DFT results

Calculations on the first intermediate in the aqueous cleavage of the Ti-N bond of Ti(OH)3-NHTi(OH)3 (a cluster model of the oxidised surface of a nitride of Ti) by H2PO4⁻ (3 further explicit waters, etchant at 1 mol/L, a path on which the metal first binds the new group; at this point: with the bond whole and a new group other than water on the metal) with ωB97M-V/SMD//B3LYP-D4 yield a Ti-N Wiberg bond order (bond to the leaving group) of 0.56, an intrinsic atomic orbital charge on the central Ti of 1.46 e and an intrinsic atomic orbital charge on the leaving N of -0.92 e.
With ωB97M-V/SMD//B3LYP-D4, we obtain for the first transition state in the aqueous cleavage of the Ti-N bond of TiF3-NHTi(OH)3 (a cluster model of the oxidised surface of a nitride of Ti) by HCl (3 further explicit waters, etchant at 1 mol/L, its parts already together, a path on which the metal first binds the new group; at this point: Ti-Cl forms) a Ti-N Wiberg bond order (bond to the leaving group) of 0.40, an intrinsic atomic orbital charge on the central Ti of 1.61 e, an intrinsic atomic orbital charge on the leaving N of -0.92 e and a Ti-Cl Wiberg bond order (forming bond) of 0.21.